crystal; space group; system; theory; surface energy σ [J/m²]
orthorhombic FeZn2; Cmcm; (001) face, film thickness 10.5 Å; SevenNet-l3i5 (machine-learned potential); 1.07